First-principles data

Crystal  Space group  System  Method  Result
IrNiGeSi  Pmn2_1  -  PET-OMat-S (machine-learned potential)  mean atomic volume 14 Å^3/atom
Hf2ZnN  R-3m  -  PET-MAD-S 1.6 (machine-learned potential)  G_Hill 94.76 GPa; E_Hill 229.6 GPa; C11 287.7 GPa; C12 55.39 GPa; C13 73.67 GPa; C33 217.4 GPa
Fe2CoPtNi2  P4mm  biaxially strained by -1.6% in the (110) plane  PBEsol  total magnetic moment per atom 1.4 μB per atom
HgZnSe2  R3m  -  r2SCAN  lowest zone-centre optic mode frequency (negative when imaginary) 29.74 cm-1; orientation-averaged phonon thermal conductivity at 300 K 1.489 W/(m K); κ_ph(300 K) perpendicular to the c axis 1.716 W/(m K); isotopically pure lattice thermal conductivity κ_pure at 300 K, averaged over x, y and z 1.506 W/(m K)